r2SCAN gives a (001)-oriented surface of Al in No. 225 (6.0 Å film) a surface energy γ of 1.1 J/m^2. When Al (Fm-3m) is measured, the mean surface energy is 1.1 J/m² (300 K, approximate).

r²SCAN+SOC gives neutral Ge<sub>Si</sub> (site 3 of 4) in CGeSi<sub>2</sub> in No. 26 (32-atom cell) a DOS within ~0.4 eV of E<sub>F</sub> of 0.068 states/eV per atom.